According to r2SCAN, ZrSi2O6 (C222, no. 21) (keeping the GeSi2O6 lattice) has a mean nearest-neighbor separation of 1.624 Å and an average distance from the Zr site to its 4 nearest neighbors of 1.935 Å. According to PBEsol, PbZn5S6 (P3m1, no. 156) (keeping the HgZn5S6 lattice) has a mean nearest-neighbor separation of 2.328 Å and an average distance from the Pb site to its 4 nearest neighbors of 2.734 Å. At the PBE level, alpha-MnTe (P63/mmc) (+2.4% biaxial strain in the (0001) plane, other dimensions held) shows a mean nearest-neighbor separation of 2.911 Å, a shortest center-to-vertex distance in the Te coordination polyhedron of 2.911 Å and a maximum distance from Te to its first-shell neighbors of 2.911 Å. According to PBE+D3(BJ), a sheet of Mo2Ta2Se3Te5 (on the lattice of Mo2V2Se3Te5) has a mean nearest-neighbor separation of 2.682 Å, a height difference Δz between the highest and lowest atoms of 10.92 Å and an average distance from the Ta site to its 8 nearest neighbors of 2.777 Å. According to PBE, a 2D sheet of TiSnS4 (biaxial in-plane strain ε = +1.5%) has a mean nearest-neighbor separation of 2.497 Å, a height difference Δz between the highest and lowest atoms of 2.855 Å, a shortest center-to-vertex distance in the S coordination polyhedron of 2.463 Å and a maximum distance from S to its first-shell neighbors of 2.644 Å. According to PBE, CoNi3Si8 (Pm-3m, no. 221) (+6.75% [001]/[110] shear strain) has a mean nearest-neighbor separation of 2.303 Å, a shortest center-to-vertex distance in the Co coordination polyhedron of 2.287 Å and a maximum distance from Co to its first-shell neighbors of 2.362 Å. According to LDA, wurtzite ZnO (P6_3mc, no. 186) (+4.5% [11-20]/[0001] shear strain) has a mean nearest-neighbor separation of 1.950 Å, a shortest center-to-vertex distance in the Zn coordination polyhedron of 1.950 Å and a maximum distance from Zn to its first-shell neighbors of 1.957 Å. At the PBE+D3(BJ) level, WSbBr (P-6m2) (on the lattice of WAsBr) shows a mean nearest-neighbor separation of 2.695 Å and an average distance from the Sb site to its 3 nearest neighbors of 2.762 Å. At the PBEsol level, SnGeSi (P-3m1, no. 164) (ε = -2.25% along [11-20], all other strain components zero) shows a mean nearest-neighbor separation of 2.452 Å, a shortest center-to-vertex distance in the Sn coordination polyhedron of 2.565 Å and a maximum distance from Sn to its first-shell neighbors of 2.790 Å. At the PBEsol level, PbHgTe2 (P4/mmm, no. 123) (keeping the CdHgTe2 lattice) shows a mean nearest-neighbor separation of 3.003 Å and an average distance from the Pb site to its 6 nearest neighbors of 3.004 Å. According to PBEsol, B2NAs (P3m1) (on the lattice of B2NP) has a mean nearest-neighbor separation of 1.667 Å and an average distance from the As site to its 4 nearest neighbors of 1.909 Å. At the PBE level, a 2D sheet of InI shows a mean nearest-neighbor separation of 3.243 Å, a height difference Δz between the highest and lowest atoms of 3.441 Å, a unit cell dimension a of 4.954 Å and an average distance from the I site to its 5 nearest neighbors of 3.456 Å. At the PBE level, GeSi6C7 (R3m, no. 160) (keeping the SnSi6C7 lattice) shows a mean nearest-neighbor separation of 1.934 Å and an average distance from the Ge site to its 4 nearest neighbors of 1.987 Å. At the PBEsol level, hcp Li (remark: doubtful: the k-mesh, or the interpolation on it, may be too coarse) shows a mean nearest-neighbor separation of 3.026 Å, a unit cell dimension a of 3.026 Å and a c of 5.066 Å. Measurements on it find a = 3.111 Å (hexagonal). According to r2SCAN, NbMoPt2 (Pm, no. 6) (+2% equibiaxial strain in (001), other strain components zero) has a mean nearest-neighbor separation of 2.784 Å, a shortest center-to-vertex distance in the Nb coordination polyhedron of 2.721 Å and a maximum distance from Nb to its first-shell neighbors of 2.965 Å. According to PBEsol, Fe5Co4Ni (P4/mmm, no. 123) (keeping the Fe5Co4Pt lattice) has a mean nearest-neighbor separation of 2.454 Å and an average distance from the Ni site to its 12 nearest neighbors of 2.599 Å. According to PBEsol, ScTaO4 (Cmmm) (-3% biaxial strain in the (100) plane, other dimensions held) has a mean nearest-neighbor separation of 1.973 Å, a shortest center-to-vertex distance in the Ta coordination polyhedron of 1.946 Å and a maximum distance from Ta to its first-shell neighbors of 1.975 Å. According to PBE, Pb2Ge2C (Cm, no. 8) (keeping the Sn2Ge2C lattice) has a mean nearest-neighbor separation of 2.260 Å. At the PBEsol level, GdLiAl3 (I4mm) (on the lattice of GdCuAl3) shows a mean nearest-neighbor separation of 2.537 Å and an average distance from the Li site to its 5 nearest neighbors of 2.433 Å. According to PBEsol, a 2D sheet of ZrSSe has a mean nearest-neighbor separation of 2.590 Å, a height difference Δz between the highest and lowest atoms of 3.027 Å, a unit cell dimension a of 3.686 Å and an average distance from the Zr site to its 6 nearest neighbors of 2.613 Å. According to PBE, HfMoN2 (P-3m1, no. 164) (+1.6% equibiaxial strain in (10-10), other strain components zero) has a mean nearest-neighbor separation of 2.252 Å, a shortest center-to-vertex distance in the Mo coordination polyhedron of 2.238 Å and a maximum distance from Mo to its first-shell neighbors of 2.243 Å. According to PBEsol, wurtzite GaSb (P6_3mc, no. 186) has a mean nearest-neighbor separation of 2.643 Å, a unit cell dimension a of 4.308 Å, a c of 7.098 Å and an average distance from the Ga site to its 4 nearest neighbors of 2.646 Å. At the r2SCAN level, CaNb2O6 (P4_2/mnm, no. 136) (-3.6% equibiaxial strain in (001), other strain components zero) shows a mean nearest-neighbor separation of 1.967 Å, a shortest center-to-vertex distance in the Nb coordination polyhedron of 1.937 Å and a maximum distance from Nb to its first-shell neighbors of 1.982 Å. At the PBEsol level, ErNi4In (F-43m, no. 216) (keeping the ErNi4Au lattice) shows a mean nearest-neighbor separation of 2.551 Å and an average distance from the In site to its 16 nearest neighbors of 2.869 Å.